{"formula": "RaLu2O4", "sg": "Cmcm", "xc": "PBE0", "net magnetic moment [μB per atom]": 0.00}
{"formula": "La₂Pd₂O₅", "sg": "P4₂/m, no. 84", "case": "(100) face", "xc": "r²SCAN", "ionization potential [eV]": 4.62}
{"formula": "Rb₂MgTe₂", "sg": "Ibam, no. 72", "case": "(010) face", "xc": "r²SCAN+rVV10", "surface energy [J/m²]": 0.21}
{"formula": "Ca₃Ge₂O₇", "sg": "Cmc2₁, no. 36", "xc": "r²SCAN", "lattice thermal conductivity along a at 300 K by the Boltzmann equation in r2SCAN [W/(m K)]": 4.50, "lattice thermal conductivity along b at 300 K by the Boltzmann equation in r2SCAN [W/(m K)]": 4.99, "lattice thermal conductivity along c at 300 K by the Boltzmann equation in r2SCAN [W/(m K)]": 5.18, "free path beyond which half of the heat is carried at 300 K by the Boltzmann equation in r2SCAN [nm]": 32.7, "mean lattice thermal conductivity with one isotope of each element at 300 K by the Boltzmann equation in r2SCAN [W/(m K)]": 4.91, "share of the heat-carrying phonons' scattering that is by four-phonon collisions at 300 K by the Boltzmann equation in r2SCAN [%]": 8.1}
{"formula": "CsFeO2", "sg": "Fd-3m", "xc": "r²SCAN+U with independent particles and r²SCAN+U's gap", "Abbe number": 13.9, "spread of the onset of absorption between polarisations [eV]": 0.00, "electronic permittivity by independent particles": 3.85, "absorption coefficient at 589 nm [per μm]": 0.00, "limiting solar efficiency of a film 30 nm thick [%]": 0.0}
{"formula": "Ba₃Ag₂Au₃", "sg": "P6̄2m, no. 189", "xc": "r²SCAN+rVV10", "bulk modulus [GPa]": 39}
{"formula": "YScSe₃", "sg": "Cmcm, no. 63", "xc": "HSE06", "lattice thermal conductivity along a at 300 K by the Boltzmann equation in HSE06 [W/(m K)]": 3.03, "lattice thermal conductivity along b at 300 K by the Boltzmann equation in HSE06 [W/(m K)]": 1.63, "lattice thermal conductivity along c at 300 K by the Boltzmann equation in HSE06 [W/(m K)]": 1.69, "free path beyond which half of the heat is carried at 300 K by the Boltzmann equation in HSE06 [nm]": 5.3, "mean lattice thermal conductivity with one isotope of each element at 300 K by the Boltzmann equation in HSE06 [W/(m K)]": 2.14, "share of the heat-carrying phonons' scattering that is by four-phonon collisions at 300 K by the Boltzmann equation in HSE06 [%]": 13.0}
{"formula": "ThMn₂Co₃", "sg": "P6/mmm, no. 191", "case": "(202̄1) face", "xc": "r²SCAN", "work function [eV]": 3.62}